Cu₂ScAlO₄ (P-3m1)
functional: PBE
volume: 11.7 Å³ per atom

Ga5InN6 (P2/m)
functional: PBE
calculated band gap: 0.52 eV

FeCrGe (P6₃/mmc)
functional: PET-OMat-S (machine-learned potential)
formation energy: 0.07 eV per atom

PbBiSbTe₄ (I-4m2), P = 1 GPa
functional: r2SCAN
change in volume: -2.389 %

ordered Cd₀.₂₅Mg₀.₇₅O (Cm)
functional: PBE
mean distance from the Mg site to its 4 nearest neighbours: 2.013 Å

CaC2-type BaO₂, biaxially strained by +2% in the (110) plane
functional: PBE
energy relative to the unstrained cell: 4.450 meV/atom
mean in-plane stress, positive in tension: 2.224 GPa

NbSTe (P-6m2), P-6m2 order with 5% unlike pairs
functional: rev-vdW-DF2
calculated band gap: 0.00 eV

NbVO₅ (Pmn2₁), uniaxial strain ε = -1% along [010]
functional: PBE
energy relative to the unstrained cell: 0.468 meV/atom
uniaxial stress, positive in tension: -0.842 GPa

RuNiGe₂ (Pmc2₁), biaxially strained by +1.2% in the (001) plane
functional: LAK
calculated band gap: 0.00 eV

SrPbZrTiO₆ (Pmm2)
functional: HSE06
calculated band gap: 3.67 eV

rutile CoF₂
functional: PBEsol
calculated band gap: 0.17 eV

Sr₂ZrSnO₆ (Amm2), P = 2 GPa
functional: PBEsol
calculated band gap: 2.78 eV